amorphous InGaZnO4 of low density (4.75 g/cm³), In atom (neighbours O at 2.02, 2.09, 2.10 and 2.16 Å; nearest metal In at 3.23 Å; 2.33 Å from the defect) at an O vacancy (charge +1; the missing O was bonded to 3 In and 1 Ga; nearest metals In at 2.0 Å, In at 2.3 Å, In at 2.5 Å, Ga at 2.7 Å and Zn at 3.5 Å) by HSE06 on r2SCAN geometries (remark: not checked against measurements; a learned potential made the glass; this method's Ga and In couplings were 30 to 70% too small in two measured radicals; the isotropic part lacks core polarization; this form is never the stable one in HSE06) => isotropic part of the ¹¹⁵In hyperfine tensor 542 MHz, smallest-magnitude principal value of the ¹¹⁵In hyperfine tensor 518 MHz, second-strongest principal hyperfine coupling to the indium-115 nucleus 521 MHz, principal hyperfine parameter Aii of ¹¹⁵In (largest in magnitude) 587 MHz